hydrogen transfer from SiH2Cl2* to the Sc/Si-terminated ScSi(010) surface (c < a < b axis convention) to give SiHCl2* and H* by RPBE//rev-vdW-DF2 (remark: a much lower path may exist; it probably has a faster way to split; DFT didn't follow the whole path; a reactant or product has no intact minimum) => activation energy (E_a) relative to the adsorbed reactant state 1.63 eV, apparent activation energy relative to the gas-phase reactant 0.06 eV
isolated Ag atom adsorbed at the B-type ledge of Ru(0001) (triangular microfacet geometry) by transition-state theory on RPBE with PBEsol's prefactor (remark: the same calculation in r2SCAN+rVV10 missed its lab check on barriers) => hopping rate per path along the step edge, at its foot, at 25 °C 6.7e+06 s⁻¹, hopping rate per path along the step edge, at its foot, at 100 °C 8.1e+07 s⁻¹, hopping rate per path along the step edge, at its foot, at 250 °C 1.4e+09 s⁻¹, hopping rate per path along the step edge, at its foot, at 400 °C 6.8e+09 s⁻¹
am-SiO2 with a surface OH concentration of 4.1 per nm², C atom (in C4H10AlO; bonded to H, O and 2 C) of the adsorbed product of the step O-H* + AlMe2(OiPr) → O-AlMe(OiPr)* + CH4, coverage 0.69 per nm² by r2SCAN ΔSCF on r2SCAN+rVV10 geometries (remark: its lab check passed, but had no case like this; one small patch, and a learned potential made the glass; the surface is metastable, as it has a lower form; the product may have lower forms) => BE(C 1s) relative to E_vac of the surface prior to adsorption (single-line experimental calibration) 291.93 eV
beta-Ga2O3, N dopant on an O site adjacent to a Mg dopant on a Ga site, charge +3, spin 1/2, on the O site with 3 Ga at a mean 1.91 Å and the Ga site with 6 O at a mean 2.00 Å, about C1 symmetry, nucleus: O with 1 N at 1.34 Å, 1 Ga at 1.98 Å and 1 Mg at 2.17 Å, 1.34 Å from the atom with the most spin by HSE => ¹⁷O A_iso -22.1 MHz, anisotropic ¹⁷O hyperfine coupling constant b (A∥ = a + 2b) -27.6 MHz, oxygen-17 quadrupole coupling constant (QCC) -12.6 MHz, nuclear quadrupole coupling asymmetry η 0.79, net spin within the atom's Voronoi cell 0.146 electrons, N_s↑ − N_s↓ in the atom's PAW sphere 0.003 electrons
the aqueous oxidation of the Si-Si bond of SiF3-SiH2SiH3 (a cluster model of silicon) by peracetic acid, 3 further explicit waters, etchant at 1 mol/L, multistep oxidation by r2SCAN-D4/SMD//B3LYP-D4 (remark: this method missed its lab check) => activation free energy at 25 °C (largest rise from the reactants or any earlier minimum) 23.5 kJ mol⁻¹, log10(k_Eyring/s⁻¹) per bond at 25 °C with 1 mol/L etchant 8.7
beta-Si3N4 (0001) surface, 6.0 NH2/nm² + 6.0 NH/nm², reaction N-H* + RuCp2 → N-Ru(C5H5)* + CpH (first ligand exchange), 1.50 nm² cell by ωB97M-V//r2SCAN+rVV10 (remark: r2SCAN+rVV10 missed its lab check on barriers; the path ends above the lowest product, and the step's own rise may be far lower) => overall energy barrier including desorption (largest rise from any state to a later one) 3.45 eV
non-crystalline Ga-Zn oxide of metal composition Ga:Zn = 1:1, Ga atom (with a share of the trapped electrons; neighbours O at 1.90, 1.91 and 1.91 Å; nearest metal Ga at 2.54 Å; 1.88 Å from the defect) at an O vacancy (charge 0; the missing O was bonded to 3 Ga; nearest metals Ga at 1.5 Å, Ga at 1.9 Å, Ga at 2.1 Å, Zn at 3.2 Å and Zn at 3.6 Å) by HSE06 ΔSCF on r2SCAN geometries (remark: not checked against measurements; a learned potential made the glass; includes a lasting rearrangement of the glass) => ΔBE(Ga 2p) relative to the Ga mean in the defect-free film -0.54 eV
amorphous 2:1:3 indium-gallium-zinc oxide, O atom (bonded to 1 In and 2 Zn; 3.26 Å from the defect) at an O vacancy holding one H (charge +1; as H on metal; the missing O was bonded to 1 Ga and 2 Zn; nearest metals Ga at 1.8 Å, Zn at 1.9 Å, Zn at 2.1 Å, Zn at 2.9 Å and Ga at 3.3 Å) by LAK on r2SCAN geometries (remark: such values missed their lab check; a learned potential made the glass) => C_Q (e²qQ/h) of ¹⁷O 5.32 MHz
Ge, C-vacancy complex, in its lowest form at each charge by r²SCAN (remark: the spin is unsure) => relaxation volume in charge state 0 -31.4 Å³, minimum dE_f/dε over defect orientations for biaxial tensile strain in the (001) plane, charge state 0 161 meV/%, maximum dE_f/dε over defect orientations for biaxial tensile strain in the (001) plane, charge state 0 227 meV/%, dE_f/dε for uniaxial stress ∥ [110] (ε > 0 in tension, q = 0, min. over orientations) 18 meV/%, highest slope of formation energy vs. tensile strain among defect orientations, uniaxial stress along [110], charge 0 204 meV/%
reaction Al(CH3CH(CH2)CH3)Cl2* → AlCl2* + CH3CH(CH2)CH3* on Al/Cu-terminated η2-CuAl(001) (axes b < c < a) by harmonic transition-state theory on optB88-vdW//rev-vdW-DF2 (remark: the same calculation in rev-vdW-DF2 missed its lab check on barriers) => lg(k_fwd/s⁻¹) at 200 °C 6.8, lg(k_fwd/s⁻¹) at 300 °C 7.9, lg(k_fwd/s⁻¹) at 400 °C 8.6, log₁₀(k_−1/s⁻¹), reverse step, per site with θ = 1 for each reacting adsorbate, T = 300 °C 9.9, log10 of the reaction probability per incident gas molecule at 300 °C 0.0
WCl5 on the clean bixbyite In2O3(111) surface, coverage 0.56 per nm², reacted: split into WCl4 (on In and O) and Cl (on In), 1 W-Cl bond opened by HSE06-D3//r2SCAN+rVV10 (remark: not checked against measurements; other products may be lower) => adsorption energy of the reacted state relative to the gas-phase molecule (negative if exothermic) -3.79 eV
Al(CH3)2Cl* on Al/Co-terminated CoAl(110) precovered with 6.6 CO/nm², 0.91 nm² cell by r2SCAN+rVV10//rev-vdW-DF2 (remark: the same calculation in rev-vdW-DF2 missed its lab check on clean surfaces; the slab's lower magnetic state isn't used) => surface binding energy of the adsorbate, E_b (negative if bound) -1.12 eV
tetragonal (P42/nmc) Hf0.5Zr0.5O2 with Y on 3.12% of the cation sites and H on 1.56% of the anion sites, stress-free, one quasi-random Zr16Hf15YO63H cell by r2SCAN+rVV10 => mean bond distance of Zr to its bonded neighbours 2.154 angstrom
p(2×2) asymmetric-dimer reconstruction of clean Si(100), Zr atom (bonded to 4 N, and to 2 Si of the surface) of intact adsorbed Zr(NEtMe)4, coverage 0.42 per nm² by HSE06 ΔSCF on r2SCAN+rVV10 geometries (remark: its lab check passed, but had no case like this; partly dissociated, with a bond stretched by over 18%; its calibration, in a metal, may not carry over; less sure, as electrons probably drifted into a level that the hole pulls down; less sure for a transition metal in a compound) => BE(Zr 3d5/2) relative to E_vac of the surface prior to adsorption (single-line experimental calibration) 185.89 eV
amorphous 2:1:2 indium-gallium-zinc oxide, In atom (bonded to 6 O; to 7 O without the defect; 3.44 Å from the defect) at interstitial H (charge -1; as H on metal; nearest metals In at 1.8 Å, In at 2.2 Å, Ga at 2.7 Å, Zn at 2.8 Å and Ga at 2.9 Å) by r²SCAN (remark: not checked against measurements; a learned potential made the glass; usually not the lowest form at this charge; without the cell's charged background, about 0.2 eV higher per unit of positive charge; with the core hole its sign may differ) => initial-state indium 1s core-electron binding energy minus its mean value in the film without defects -0.16 eV, initial-state In 1s core-level binding energy shift relative to the same atom in the defect-free structure -0.10 eV
rhombohedral perovskite AlLaO3, La-site vacancy adjacent to a N dopant on an O site, charge +2, atom: Al with 5 O at 1.77 to 1.89 Å, 2.1 Å from the defect by PBEsol ΔSCF on r2SCAN geometries (remark: such values missed their lab check, which had only other elements) => Al 2p core-level shift (CLS) referenced to the ideal bulk crystal 0.31 eV
Al3Nb (space group No. 139), Cl_i migration, in the fastest direction, within the (001) plane, under 1 bar each of HCl and H2, as if the solution stayed dilute and no compound formed by RPBE + harmonic transition-state theory on rescaled r2SCAN geometries and vibrations (remark: not checked against measurements) => log10 permeability in atoms/(m·s) at 100 °C -74.1, log10 permeability in atoms/(m·s) at 400 °C -33.3, log10 permeability in atoms/(m·s) at 800 °C -14.3
AlN, Tc dopant on an Al site, charge +1, spin 1/2, about Cs symmetry, nucleus: Al with 4 N at 1.87 to 1.92 Å, 2.97 Å from the atom with the most spin, mean of 2 alike by r2SCAN on HSE06 geometries (remark: the isotropic part lacks core polarization) => isotropic hyperfine parameter a for ²⁷Al 7.22 MHz, ²⁷Al anisotropic hyperfine constant b (A∥ = a + 2b) 0.86 MHz
monoclinic HfO2 (-111) surface after fluorination (18.3 × 10¹⁴ F atoms/cm²), C atom (bonded to H, 2 C and Mg; C-C 1.42 Å, C-Mg 2.31 Å; one of 5 alike) of intact adsorbed MgCp2, coverage 0.76 per nm² by PBEsol ΔSCF on r2SCAN+rVV10 geometries (remark: its lab check passed, but had no case like this; the surface is metastable, as it has a lower form; partly dissociated, with a bond stretched by over 18%; a bond of the surface opens) => BE(C 1s) relative to E_vac of the surface prior to adsorption (single-line experimental calibration) 290.65 eV
reaction Rh(CH2CHCH2)(CO)2* → Rh(CO)2* + CH2CHCH2* on Si-terminated MnP-type RhSi(011) (axes b < a < c) precovered with 12.6 H per nm², 1.58 nm² cell by optB88-vdW//rev-vdW-DF2 (remark: the same calculation in rev-vdW-DF2 missed its lab check on clean surfaces' barriers; the layer rearranges into a higher form than its reference, and a lower one may exist; the surface itself rearranges; only an estimate, as no saddle converged) => activation energy (E_a) relative to the adsorbed reactant state 0.40 eV
polar orthorhombic (Pca21) ZrO2 with Nd on 6.25% of the cation sites and compensating vacancies on 1.56% of the O sites, (001) film at 0% biaxial strain, one quasi-random Zr30Nd2O63 cell, uniform polarization reversal through the tetragonal structure by GGA-PBEsol (remark: not checked against measurements) => energy barrier to polarisation reversal, ΔE_b 36.7 meV per formula unit, energy of the switched state referenced to the as-built state, dopants staying on the same sites 26.3 meV per formula unit, half of the polarisation reversal 2P_s along the c-axis 47.4 μC/cm²
Al2SbAs (space group No. 115), interstitial Li atom, an ordered alloy, with the pure elements as reservoirs by HSE (remark: a lower state may be missing; not checked against measurements) => midgap formation energy -0.54 eV, ground-state defect charge for E_F − E_V = E_g/2 1 e, formation energy E_f of the defect with charge +1 for a Fermi level at the top of the valence band -1.21 eV
3C-SiC (space group F-43m), W on Si's site, charge +2 by HSE06 (partly with r2SCAN force constants) + T-matrix (remark: not checked against measurements; the defect's scattering is probably a little low; a charged defect's resonance can depend on the cell's size; from a small supercell, whose images affect the defect strongly) => lowest phonon resonance frequency (sharp or broad resonance) in the scattering phase shifts 4.3 THz
second intermediate in the aqueous cleavage of the Si-C bond of SiF3-C6H5 (a cluster model of a low-k film, as made or after a plasma) by OH⁻, 3 further explicit waters, etchant at 1 mol/L, associative path; at this point: adduct by ωB97M-V/SMD//B3LYP-D4 => Si-C Wiberg bond order (bond to the leaving group) 0.67, IAO net charge q(Si) of the central atom 1.85 e, q_IAO(leaving C) -0.40 e
the gas-phase ligand exchange Ta(CH3O)2(CH3)3 + Al(CH3)3 → Ta(CH3O)(CH3)4 + Al(CH3O)(CH3)2 by ωB97M-V//ωB97X-D3(BJ) (remark: not checked against measurements) => 298 K reaction enthalpy 56.5 kJ mol⁻¹, molar Gibbs energy change on reaction at 100 °C and a pressure of 1 bar 53.1 kJ mol⁻¹, molar Gibbs energy change on reaction at 200 °C and a pressure of 1 bar 51.3 kJ mol⁻¹, molar Gibbs energy change on reaction at 300 °C and a pressure of 1 bar 49.3 kJ mol⁻¹, molar Gibbs energy change on reaction at 400 °C and a pressure of 1 bar 47.2 kJ mol⁻¹
Hf0.5Zr0.5O2 (Pca2₁), (101) film at +1% biaxial strain, one quasi-random Hf16Zr16O64 cell, uniform polarization reversal through the tetragonal structure by r2SCAN+rVV10 => mean displacement of the anion sublattice relative to the cation sublattice 0.556 angstrom, mean effective charge of an anion over its switching displacement -1.95 e
AlN with dual cation substitution by In (12.5%) and La (12.5%) in the layered-hexagonal (h-BN-type) phase, layers held planar, stress-free, one quasi-random Al36In6La6N48 cell by GGA-PBEsol (remark: not checked against measurements) => ΔE relative to wurtzite 266.1 meV per formula unit
MoSi2 (space group No. 139), Mo–vacancy pair on the Si sublattice by r²SCAN (remark: this method missed its lab check on diffusion in compounds; a lower path may exist; uses lower magnetic states in which it wasn't relaxed) => migration barrier along c 3.23 eV
the aqueous cleavage of the Si-H bond of SiH2(GeH3)-H (a cluster model of SiGe) by HF with H3O⁺, 3 further explicit waters, etchant at 1 mol/L, its parts already together, direct path with no adduct by r2SCAN-D4/SMD//B3LYP-D4 (remark: this method missed its lab check) => G_rel of the reactant complex (RC) at 25 °C, with the infinitely separated reactants set to zero 30.4 kJ mol⁻¹, Gibbs free energy of activation for Si–F bond formation, Si–H bond cleavage and 3 H transfers at 25 °C relative to the separated reactants 86.5 kJ mol⁻¹, Gibbs free energy change from the separated reactants to the product complex at 25 °C -37.5 kJ mol⁻¹
surface reaction CH3OH* → CH3O* + H* over Rh(111) in the presence of 1.9 adsorbed acac groups per nm², 1.57 nm² cell, acac: acetylacetonate by r2SCAN+rVV10//rev-vdW-DF2 (remark: the same calculation in rev-vdW-DF2 missed its lab check on clean surfaces' barriers; the barrier may be too high, as the path starts above the reactants' lowest state; any barrier to entering the layer is left out; the slab's lower magnetic state isn't used) => apparent activation energy relative to the gas-phase reactant 0.01 eV
amorphous 1:2:1 indium-gallium-zinc oxide, O atom (neighbours Ga at 1.82 Å (which has 4 O), Ga at 1.94 Å (5 O), In at 2.05 Å (5 O)), defect-free, quenched sample 7 by HSE06 ΔSCF on r2SCAN geometries (remark: not checked against measurements; a learned potential made the glass) => ΔBE(O 1s) relative to the O mean in the defect-free film -0.14 eV
In-La co-doped wurtzite AlN with 16.7% In and 16.7% La on the cation sites, stress-free, one quasi-random Al32In8La8N48 cell by r2SCAN+rVV10 => density (ρ) 4.898 g/cm3, effective polar phonon frequency normal to the c axis 485 cm-1, effective IR-active phonon frequency for E ∥ c 451 cm-1